First-principles data

With GGA-PBEsol, we obtain for the (101) surface of CaCu8As4 (I4/m) (10.7 Å film) a work function of 4.8 eV. With DFT-LDA, we obtain for the (11-20) La2AgIn3 surface (P3m1) (4.9 Å film) a density of states within about 0.2 eV of the Fermi level of 1.125 states/eV per atom.